DFT results

formula & symmetry & case & theory & remark & result \\
\hline
SrAu₂SnS₄ (100) surface & #23 & slab thickness = 6.5 Å & PBEsol+D3(BJ) & - & ionization potential 5.6 eV \\
Cu₂GeSe₃ (100) surface & #36 & slab thickness = 11.7 Å & r2SCAN meta-GGA & - & electron affinity 4.3 eV \\
RbCdInCl₆ (112̄0) surface & #149 & slab thickness = 10.0 Å & r2SCAN+SOC & doubtful: it includes the strain energy of another functional's geometry & surface energy 0.2 J/m2 \\
Pd₇Sn₇Pb & #6 & - & r2SCAN meta-GGA & - & volume 20 Å³/atom \\
NiBF₅ & #15 & O_{F} defect (site 1 of 3), 1/20 substitution & HSE06 hybrid DFT & not the ground state & calculated widest gap near the Fermi level 3.360 eV; calculated gap between filled and empty levels 3.360 eV; net spin moment of the cell 9 μB; largest spin moment on one atom 1.825 μB \\
Ni2SnS4 & Fd-3m & - & PET-OMat-S (machine-learned potential) & - & volume 19 Å³/atom \\
ZnSiO₃ & #72 & S_{O} defect (site 1 of 3), 1/24 substitution & r2SCAN meta-GGA & - & substitution energy 2.8 eV \\
PdGeS₃ & #12 & Pt_{Pd} defect, dopant: Pt, 25% & HISS+SOC & - & calculated widest gap near the Fermi level 2.685 eV; calculated gap between filled and empty levels 2.685 eV \\
Ti2TaNbO8 & Cm & - & r2SCAN meta-GGA & - & density of states within about 0.4 eV of the Fermi level 0.554 states/eV per atom \\
NbPd₂Al₃ (101) surface & #123 & slab thickness = 5.6 Å & r2SCAN meta-GGA & - & mean distance to the nearest neighbour 2.558 Å; distance between the film's outermost nuclei 4.752 Å; shortest distance between two atoms 2.472 Å \\
BiGaO₃ (100) surface & #62 & slab thickness = 8.4 Å & N12-SX & - & calculated band gap 3.7 eV \\
LiNbO₃ & #6 & Hf_{Nb} defect, 1/6 substitution & HSE06 hybrid DFT & - & calculated gap between filled and empty levels 2.353 eV; net spin moment of the cell 1 μB; largest spin moment on one atom 0.753 μB \\
Rb₂Ba₃Cu₂Sb₂S₁₀ & #2 & Cl_{S} defect (next to 1 Sb), 1/20 substitution & r2SCAN+D4 & doubtful: it includes the strain energy of another functional's geometry & substitution energy -0.8 eV \\
ZrVTe₄ & - & neutral Va_{Te} defect (next to 1 V and 2 Zr) in a sheet, 36-atom cell, μi = μi(pure element) & r2SCAN meta-GGA & - & formation energy 1.5 eV \\
Nb5Ir7 & Pmm2 & Ta substituting for Nb (site 2 of 3), 10% Ta & r2SCAN meta-GGA & - & lattice constant a 2.829 Å; lattice constant b 13.70 Å; lattice constant c 4.825 Å; mean distance from the doped site to its 12 nearest neighbours 2.821 Å; change in volume per atom 0.050 % \\
Zn₅HgSe₄Te₂ & #157 & - & Stillinger-Weber (force field) & - & elastic Debye temperature 252.6 K \\
Al₄PSb₃ & #160 & neutral Sb_{P} defect, calculated in a cell of 32 atoms & r2SCAN meta-GGA & - & mean outward shift of the defect site's first shell of neighbours 0.173 Å; largest shift of a host atom 0.221 Å \\
Mn4SnO8 & C2/m & neutral O vacancy (site 3 of 3), 26-atom cell & PBEsol+DMFT & not the ground state & largest lasting moment of a d shell in the paramagnet 4.707 μB; largest instantaneous moment of a d shell 4.740 μB \\
Ir₂Si & #62 & - & r2SCAN meta-GGA & - & volume 13 Å³/atom \\
corundum-type In₂S₃ & - & Na_{In} defect, 1/12 substitution & r2SCAN meta-GGA & - & lattice constant a 6.597 Å; lattice constant c 17.99 Å; mean distance from the doped site to its 6 nearest neighbours 2.805 Å; change in volume per atom 1.253 % \\
MgHgS₂ & #166 & I_{S} defect, 1/14 substitution & WC & doubtful: it includes the strain energy of another functional's geometry & substitution energy 1.1 eV \\
La₃Pt₂NiIn₃ (101̄0) surface & #189 & slab thickness = 6.6 Å & HSE06 hybrid DFT & - & work function 2.6 eV \\
CoPtNi2Al4 & P4mm & Mn substituting for Co, 1 in 4 & GGA-PBEsol & - & lattice constant a 2.881 Å; lattice constant c 11.84 Å; mean distance from the doped site to its 8 nearest neighbours 2.448 Å; change in volume per atom 0.185 % \\
Y8P3S4 & C2/m & neutral Y vacancy (next to 2 P and 3 S), 30-atom cell & GGA-PBEsol & - & density of states within about 0.4 eV of the Fermi level 0.365 states/eV per atom \\